Sc2Rh3In in R-3m, rhombohedral / r2SCAN, from the Fermi surface / mean plasma frequency: 3.93 eV